DFT results

With RPBE//r2SCAN+rVV10, we obtain for the reaction Zr* + 4 F* + SiCl4(g) → Zr vacancy + ZrF3Cl(g) + SiFCl3(g) at a top Zr atom (originally bonded to already come out onto the surface, 6.4 Å from its site, and has 6 F) on fluorinated monoclinic ZrO2(-111), with 18.0 F per nm² (in a rebuilt form of the surface, 1.33 nm² cell) (remark: r2SCAN+rVV10 missed its lab check on which materials etch; the surface has many rebuilt forms, and lower ones may exist; the surface is metastable, as it has a lower form) an overall reaction energy per removed atom of 0.67 eV.

Calculations on the aqueous complexation equilibrium Ag(H₂O)₅⁺ + C₆H₅N₃ = Ag(C₆H₅N₃)(H₂O)₃⁺ + 2 H₂O (ligand, in any protonation state: benzotriazole) with ωB97M-V/SMD//B3LYP-D4 with no outer waters (remark: this method missed its lab check; the method's mean absolute error on like measurements is 8.1 log units; a structure keeps a stray imaginary mode) yield a decadic logarithm of the complexation constant at 25 °C of -1.0 and a standard Gibbs free energy of reaction at 25 °C of 5.6 kJ mol⁻¹.

With DFT (LDA), we obtain for GaN (wurtzite), Zn content 4.17% and Sn content 4.17% of cation sites (stress-free, one quasi-random Ga44Zn2Sn2N48 cell, single domain) (remark: not checked against measurements) an elastic stiffness constant C11 of 355 GPa, an elastic stiffness constant C12 of 136 GPa, an elastic stiffness constant C13 of 101 GPa, an elastic stiffness constant C33 of 394 GPa and an elastic stiffness constant C44 of 92 GPa.

With ωB97X-D3(BJ), we obtain for the transition state of the gas-phase ligand exchange IrF6 + SiCl4 → IrClF5 + SiCl3F (quartet path, step 2 of 2) an absolute frequency of the imaginary mode of 96 cm^-1, a fluorine–chlorine interatomic distance for the additional bond joining the reactants of 2.45 Å, a Mayer bond index of the additional F–Cl bond joining the two reactants of 0.12, a q_Hirshfeld (first reactant fragment) of -0.24 e and an excess of spin-up over spin-down electrons on the first reactant's atoms of 2.10.

Calculations on a H-for-N substitution in beta-Si₃N₄ in P6₃/m, #176 (2c (on the threefold axis) N site, charge +2, no free-carrier scattering, 1e20 defects/cm³) with r2SCAN + T-matrix and Boltzmann transport (remark: this method missed its lab check on dopants that give free carriers; the defect's scattering is probably a little low; this method makes the pure crystal's conductivity far too high; rough, as a distortion around the defect is nearly unstable) yield a defect contribution to the mean phonon scattering rate at 2 THz of 0.75 ns⁻¹, a defect contribution to the mean phonon scattering rate at 3 THz of 13 ns⁻¹, a defect contribution to the mean phonon scattering rate at 4 THz of 75 ns⁻¹, a defect contribution to the mean phonon scattering rate at 6 THz of 100 ns⁻¹, a defect contribution to the mean phonon scattering rate at 8 THz of 120 ns⁻¹ and a defect contribution to the mean phonon scattering rate at 12 THz of 120 ns⁻¹.

Calculations on an O atom (bonded to 2 Al at 1.77 to 1.79 Å and 2 In at 2.23 to 2.46 Å; 4.4 Å from the defect's centre; at the interface) at an O vacancy (charge +2; 1.2 Å into the amorphous Al2O3 from the interface) in a stack of a-Al₂O₃/bixbyite In₂O₃(001) with r2SCAN ΔSCF on HSE06 geometries (remark: atoms' shifts narrowly missed their lab check; one small model of the interface; not converged with the cell's size) yield a core-level O 1s binding-energy shift (relative to the mean line inside the bixbyite In2O3 without the defect) of 1.55 eV.

Calculations on the gas-phase dissociative ionization e⁻ + BH2(OSiMe3) → BH(OSiMe3)⁺ + H + 2 e⁻ with ωB97M-V//ωB97X-D3(BJ) (remark: not checked against measurements) yield a 0 K thermochemical threshold energy of 9.86 eV.

With HSE06-D3//r2SCAN+rVV10, we obtain for EtSH adsorbed on a free monolayer of WS2 (coverage 0.72 per nm², intact) (remark: not checked against measurements) an E_ads (negative for stable adsorption) of -0.50 eV.

Calculations on B2H6 adsorbed on H-terminated Si(110) (one H per top-layer Si atom) (1.25 nm² cell) with optB88-vdW//r2SCAN+rVV10 (remark: not checked against measurements) yield a molecular adsorption energy (negative if bound) of -0.26 eV.

With HSE06 (partly with r2SCAN force constants) + T-matrix and Boltzmann transport, we obtain for Al on In's site in ZnInGaO4 in R3m (ordered model, neutral, 1e20 defects/cm³, averaged over directions) (remark: the same calculation in r2SCAN missed its lab check; the real, disordered material conducts heat much less well) a lattice contribution to thermal conductivity at 300 K including boundary scattering with Lb = 20 nm of 5.49 W/(m·K), a lattice contribution to thermal conductivity at 300 K including boundary scattering with Lb = 100 nm of 9.81 W/(m·K) and a lattice contribution to thermal conductivity at 300 K including boundary scattering with Lb = 1000 nm of 16.7 W/(m·K).

With r2SCAN+rVV10, we obtain for the reaction N-H* + MoCp2H2 → N-MoH2(C5H5)* + CpH (MoCp2H2 = bis(cyclopentadienyl)dihydridomolybdenum) on AlN(0001) with 0.75 ML NH₂ + 0.25 ML NH₃ on the surface Al atoms (1.00 nm² cell) (remark: the polar slab has an unscreened field) a zero-point vibrational energy (ZPVE) correction to the transition-state energy vs separated reactants of -0.05 eV.

With HSE06-D3(BJ) on r2SCAN+rVV10 geometries, we obtain for one He atom on free-standing monolayer 1H-MoS2 with one Mo vacancy (at the transition state for passing through) a computed zone-center energy gap in a periodic sheet of 80 atoms of 1.04 eV.

With transition-state theory on rev-vdW-DF2//r2SCAN+rVV10, we obtain for the reaction OH* + pyrrole → NC4H4* + H2O on amorphous HfO2 with 6.7 OH per nm² (1.19 nm² cell, gas at 10 Pa) (remark: this method missed its lab check on sticking probabilities; an approximate top, which may be no true saddle; one patch of a glass that a learned potential made) an Arrhenius activation energy Ea with the adsorbed state as initial state, T = 250 °C of 0.48 eV, a log10 of the surface reaction rate constant relative to the adsorbed state, k in s⁻¹, T = 250 °C of 7.0, a log10(k_−1/s⁻¹) for the reverse step at 250 °C of 11.4 and a base-10 logarithm of the reactive sticking coefficient, 250 °C of -7.2.

With HSE06 + transition-state theory with r2SCAN prefactors, we obtain for interstitial hydrogen in amorphous gallium zinc oxide (Ga:Zn = 5:1) (174-atom sample no. 4) (remark: a learned potential made the glass; the activation energy is too high, to judge by measurements) a log10(D [cm²/s]) (q = +1, T = 100 °C) of -22.3, a log10(D [cm²/s]) (q = +1, T = 200 °C) of -17.7, a log10(D [cm²/s]) (q = +1, T = 300 °C) of -14.8 and a log10(D [cm²/s]) (q = +1, T = 400 °C) of -12.7.

Calculations on Sn on Ge's site in diamond-cubic Ge in Fd-3m (neutral, 1e20 defects/cm³) with r2SCAN + T-matrix and Boltzmann transport (remark: this method missed its lab check) yield a phonon heat conductivity at a temperature of 200 K of 72.7 W/(m·K), a phonon heat conductivity at a temperature of 400 K of 36.9 W/(m·K) and a phonon heat conductivity at a temperature of 600 K of 24.6 W/(m·K).

With DFT-r2SCAN, we obtain for the hcp Ru(0001) / 7 atomic planes of Ta-terminated rock-salt TaN(111) / hcp Ru(0001) junction (listed from the bottom up, matched at 4:3:4 surface cells, strained by up to 0.3%, each crystal's close-packed rows turned from the last one's by 30° then 30°) (remark: an idealized interface) a Q_Bader/A of the lower Ru of -5.9 e/nm², a σ_Bader(TaN) of 11.7 e/nm² and a σ_Bader(Ru, top) of -5.8 e/nm².